Calculated properties

GGA-PBEsol predicts that Co substituting for Au in Au (Im-3m) (1 in 32) has a substitution energy of 1.0 eV.

LAK predicts that Ge2MoRu (P21, no. 4) (remark: doubtful: it includes the strain energy of another functional's geometry) has an energy of mixing from RuGe and MoGe in the P213 structure of 35.87 meV/atom.

r²SCAN gives B2NiRh3 (100) (C2/m, no. 12) (5.5 Å thick film) a mean distance to the nearest neighbour of 2.090 Å, a distance between the film's outermost nuclei of 4.109 Å and a shortest distance between two atoms of 2.066 Å.

r2SCAN+rVV10 gives Ti-site Cr in AlCTi2 MAX phase (P63/mmc, no. 194) (1 of 16 replaced) a substitution energy of 1.6 eV.

HSE predicts that a neutral S vacancy in Zn4S2SeTe (P-4m2) (32-atom cell, from the pure elements) has a formation energy of 3.6 eV.

HSE predicts that a neutral Pd vacancy (site 5 of 5) in CrPd14Te (P4/mmm) (32-atom cell) has a density of states within about 0.4 eV of the Fermi level of 0.624 states/eV per atom, a spin polarisation near the Fermi level of 37.12 %, a net spin moment of the cell of 3.329 μB and a largest spin moment on one atom of 3.671 μB.

GGA-PBEsol predicts that the (110) surface of Sc5Rh4Sn (P4/mmm) (4.4 Å film) has a work function of 3.7 eV.

r²SCAN gives Sn-site Al in Ba5Ga5Sn (P-6m2, no. 187) (1 of 4 replaced) a substitution energy of 2.0 eV.

LAK gives Laves phase Cu3Mg2Si a density of states within about 0.4 eV of the Fermi level of 0.217 states/eV per atom.

rev-vdW-DF2 gives As substituting for In in phi-AgIn2 (I4/mcm) (1 in 16) a density of states within about 0.4 eV of the Fermi level of 0.378 states/eV per atom.

HSE predicts that CrHfSi (Pnma, no. 62) has a calculated band gap of 0.0 eV.

GGA-PBEsol predicts that Cd-site Ag in chalcopyrite cadmium tin arsenide (1 of 8 replaced) (remark: doubtful) has a net spin moment of the cell of 0.417 μB and a largest spin moment on one atom of 0.041 μB.